Simulation summary

Ca2HfSnO6 (space group Pmm2) was studied in RPBE (remark: doubtful: it includes the strain energy of another functional's geometry), where its formation energy equals -2.53 eV/atom.
VSiC2 (space group P3m1) was studied in PET-OMat-S (machine-learned potential), where its formation energy equals 0.03 eV/atom.
Within DFT (PBE), Mn2FeNi9 (space group P4/mmm) is found to have a formation energy of -0.12 eV/atom.
Sr2NCl (space group R-3m) was studied in DFT-LDA, where its formation energy equals -2.03 eV/atom.
Within DFT (r2SCAN), RuCo3PdSi10 (space group Imm2) is found to have a formation energy of -0.34 eV/atom.
InBNSb (space group P3m1) was studied in r2SCAN+rVV10 (remark: doubtful: it includes the strain energy of another functional's geometry), where its formation energy equals 0.05 eV/atom.
TiFe2Pd (space group P4mm) was studied in SCAN (remark: doubtful: it includes the strain energy of another functional's geometry), where its formation energy equals -0.30 eV/atom.
Within DFT (PBE), ordered Ge0.375Si0.625 (space group C2/c) is found to have a formation energy of 0.02 eV/atom.
ScGeSbTe4 (space group I-4m2) was studied in PET-MAD-S 1.6 (machine-learned potential), where its formation energy equals -0.42 eV/atom.
Within MACE-MPA-0 (machine-learned potential), PbCdSe2O6 (space group Pm) is found to have a formation energy of -1.12 eV/atom.
Within DFT (PBEsol), ordered Si0.5Ge0.5 (space group Cc) is found to have a formation energy of 0.01 eV/atom.
Within DFT (PBE), CsHf2P2 (space group I4/mmm) is found to have a formation energy of -0.74 eV/atom.